Calculated properties

With HSE06 ΔSCF, we obtain for an N atom (bonded to 3 Si at 1.71 to 1.84 Å; 5.7 Å into the amorphous Si3N4 from the interface at the Ga face (0001) of GaN) in a stack of Si3N4 on the polar faces of GaN (remark: atoms' shifts narrowly missed their lab check; one small model of the interface; includes this model's interface dipole) a N 1s core-level shift with respect to the mean binding energy in the GaN interior of 0.19 eV. Calculations on NO(ads) on RhAl(110), mixed Al–Rh termination (cell cross-section 1.01 nm^2) with RPBE//rev-vdW-DF2 (remark: not checked against measurements; at best metastable in rev-vdW-DF2; lies above a mixture of thinner and denser layers in rev-vdW-DF2) yield an integral adsorption energy per adsorbate at 12.9 nm⁻² (negative if bound) of -0.60 eV.